{"formula": "cubic PtCuGaAl", "sg": "F-43m", "xc": "WC", "density of states within about 0.2 eV of the Fermi level [states/eV per atom]": 0.243, "mean Fermi velocity [10⁵ m/s]": 10.55}
{"formula": "orthorhombic SbAl4PAs4", "sg": "Imm2", "case": "at a pressure of 8 GPa", "xc": "PBEsol", "density of states within about 0.2 eV of the Fermi level [states/eV per atom]": 0.308}
{"formula": "tetragonal YAu4Hg2", "sg": "I4/mmm", "xc": "MS2", "density of states within about 0.2 eV of the Fermi level [states/eV per atom]": 0.402}
{"formula": "B19 TiPd", "xc": "vdW-DF-cx", "density of states within about 0.2 eV of the Fermi level [states/eV per atom]": 1.184, "mean Fermi velocity [10⁵ m/s]": 2.937}
{"formula": "monoclinic Ca3Tl4Al2", "sg": "C2/m", "xc": "PBEsol", "density of states within about 0.2 eV of the Fermi level [states/eV per atom]": 0.428}
{"formula": "rhombohedral Nb2Ni3Co", "sg": "R-3m", "xc": "r2SCAN", "density of states within about 0.2 eV of the Fermi level [states/eV per atom]": 1.501}
{"formula": "tetragonal TiCu5As", "sg": "P4/mmm", "xc": "PBEsol", "density of states within about 0.2 eV of the Fermi level [states/eV per atom]": 0.695}
{"formula": "cubic VFeCoGa", "sg": "F-43m", "case": "under uniaxial strain of -1.6% in the [001] direction", "xc": "PBEsol", "density of states within about 0.2 eV of the Fermi level [states/eV per atom]": 0.812, "mean Fermi velocity [10⁵ m/s]": 1.482, "spin polarisation near the Fermi level [%]": 78.05, "largest spin moment on one atom [μB]": 0.539, "magnetocrystalline anisotropy (positive for an easy axis) [meV/atom]": -0.008, "magnetocrystalline anisotropy per volume (positive for an easy axis) [MJ/m³]": -0.116}
{"formula": "monoclinic RuAgCu2", "sg": "P2/m", "case": "keeping the NiAgCu2 lattice", "xc": "WC", "density of states within about 0.2 eV of the Fermi level [states/eV per atom]": 0.666, "mean Fermi velocity [10⁵ m/s]": 3.809}
{"formula": "tetragonal Cd2PbSiAs4", "sg": "I-42m", "xc": "r2SCAN", "density of states within about 0.2 eV of the Fermi level [states/eV per atom]": 0.180}
{"formula": "Y2Sc2BiTe3", "sg": "Cmmm", "xc": "PBEsol", "density of states within about 0.2 eV of the Fermi level [states/eV per atom]": 0.575}
{"formula": "rhombohedral Sn2C3", "sg": "R3m", "case": "at a pressure of 2 GPa", "xc": "PBEsol", "density of states within about 0.2 eV of the Fermi level [states/eV per atom]": 0.174}